compound, space group, case, method, remark, "segregation energy (on the tighter site in the fault plane, negative if bound) [eV]"
hexagonal ruthenium, P63/mmc, germanium on a ruthenium site at a coherent twin boundary (CTB) on (10-12), r²SCAN, not checked against measurements; the reference site may not be converged, -0.810